La2ScZn3Ga4 (space group C222, No. 21), tin on the zinc site (4-fold site), 1 out of 9
functional: DFT (LDA)
near-Fermi-level density of states (DOS, window half-width ≈ 0.4 eV): 0.455 states/eV per atom

Ta2W3S8Se2 (space group Cm, No. 8)
functional: BEEF-vdW
computed E_gap: 0.00 eV

In2Te3(0001) (space group R-3c, No. 167), 13.3 Å thick film
functional: DFT-PBEsol
near-Fermi-level density of states (DOS, window half-width ≈ 0.2 eV): 0.419 states/eV per atom

Pt8Pd (space group I4/mmm)
functional: HSEsol
near-Fermi-level density of states (DOS, window half-width ≈ 0.2 eV): 1.378 states/eV per atom

CaZnGe (space group P6_3/mmc, No. 194), neutral vacant germanium site, 24-site supercell, all Δμ = 0 relative to the elemental phases
functional: SevenNet-l3i5 (machine-learned potential)
formation energy: 1.82 eV

ZnN6 (space group C2, No. 5)
functional: DFT-HSE06
computed width of the largest electronic gap close to EF: 5.258 eV
computed E_LUMO − E_HOMO: 5.258 eV

Y5Ag (space group P4/mmm, No. 123), scandium on the yttrium site (site 1 of 3), 1 out of 20
functional: DFT-HSE06
substitution energy: 0.10 eV

Y6RuO12 (space group R-3, No. 148), neutral hydrogen interstitial, 38-site supercell, all Δμ = 0 relative to the elemental phases
functional: SevenNet-l3i5 (machine-learned potential)
formation energy: -1.33 eV

HfZrMoZn(1 1 0) (space group F-43m, No. 216), 4.7 Å thick film
functional: DFT-HSE06
remark: doubtful: it includes the strain energy of another functional's geometry
surface energy: 1.96 J/m2

TaMoS3Te (space group Pm, No. 6), arsenic on the sulfur site (site 1 of 6), 1 out of 12
functional: r2SCAN+D3(BJ)
near-Fermi-level density of states (DOS, window half-width ≈ 0.4 eV): 0.464 states/eV per atom

Sr2Rh3PtGa4 (space group P-4m2, No. 115)
functional: DFT-r2SCAN
near-Fermi-level density of states (DOS, window half-width ≈ 0.4 eV): 0.399 states/eV per atom

Sr2AuCu (space group P2_1/m, No. 11)
functional: DFT-PBEsol
near-Fermi-level density of states (DOS, window half-width ≈ 0.4 eV): 0.518 states/eV per atom

Fr3RbCuAg3 (space group Fmmm, No. 69)
functional: DFT-PBEsol
ΔHf: 0.35 eV atom⁻¹

Mn4ZnGaC2 (space group P-6m2), (11-20) surface, 4.3 Å film
functional: DFT-HSE06
computed E_gap: 0.00 eV

Ti2Pt2SSe7 (space group P3m1, No. 156), neutral antisite sulfur on the selenium sublattice (site 2 of 7), 36 atoms per supercell
functional: rVV10
near-Fermi-level density of states (DOS, window half-width ≈ 0.4 eV): 0.417 states/eV per atom

U2CoPtSn (space group Pmc21)
functional: r2SCAN+SOC
remark: doubtful: it includes the strain energy of another functional's geometry
U2Co2Sn–U2Pt2Sn mixing energy (P4/mbm endmembers as reference): 43.00 meV per atom

LiF2H (space group R-3m, No. 166), oxygen on the fluorine site, 1 out of 16
functional: DFT-PBEsol
total magnetization of the cell: 1 μ_B

MgGaNO(1 0 0) (space group Pca2_1, No. 29), 8.4 Å thick film
functional: DFT-PBEsol
surface energy: 1.57 J/m2

BaCrO4 (space group Pnma), (100) surface, 9.0 Å film
functional: rMS-RPBEl
remark: doubtful: it includes the strain energy of another functional's geometry
surface energy: 0.30 J/m2

MgZn2Se3 (space group I-4m2)
functional: DFT-PBEsol
Debye temperature from elastic constants: 256.7 K

Hf2CuGa (space group Fm-3m, No. 225)
functional: DFT-PBEsol
ΔHf: -0.30 eV atom⁻¹

Zr2TiN(0 1 0) (space group Immm, No. 71), 4.1 Å thick film
functional: DFT-r2SCAN
near-Fermi-level density of states (DOS, window half-width ≈ 0.2 eV): 0.649 states/eV per atom

TiMo4(0001) (space group R-3m, No. 166), 13.6 Å thick film
functional: DFT-r2SCAN
surface energy: 2.97 J/m2

SrGeV2O8 (space group P-3, No. 147), neutral vacant vanadium site, 36-site supercell, all Δμ = 0 relative to the elemental phases
functional: DFT-PBEsol
formation energy: 11.34 eV

RuIr3 (space group R-3m), (11-20) surface, 12.1 Å film
functional: BLYP
work function Φ: 4.21 eV

YPtAg2(1 0 0) (space group I4/mmm, No. 139), 6.0 Å thick film
functional: DFT-r2SCAN
computed E_gap: 0.00 eV

Sc2Te3(0001) (space group R-3c, No. 167), 9.9 Å thick film
functional: HISS+SOC
computed E_gap: 1.44 eV

AlBNP (space group P3m1), (11-20) surface, 9.5 Å film
functional: DFT-HSE06
EA: 3.06 eV

Ca5Ag3 (space group Fmmm, No. 69), neutral antisite calcium on the silver sublattice (9-fold site), 32-atom supercell, Ag-rich conditions
functional: DFT-r2SCAN
formation energy: 2.55 eV

ZnFePO5 (space group P-1), neutral O vacancy (site 4 of 5), 32-atom cell, from the pure elements
functional: vdW-DF-cx
remark: doubtful: it includes the strain energy of another functional's geometry
formation energy: 3.86 eV

CoPbO6At(11-20) (space group P312, No. 149), 5.2 Å thick film
functional: DFT-PBEsol
ionisation energy: 5.53 eV

Nb2PdSi2 (space group P4/mbm), Hf substituting for Nb, 1 in 12
functional: DFT-r2SCAN
cell parameter a: 6.415 Å
lattice parameter c: 3.705 Å
mean dopant-site bond length (CN = 6): 2.704 Å
atomic volume change ΔΩ/Ω0: 0.688 %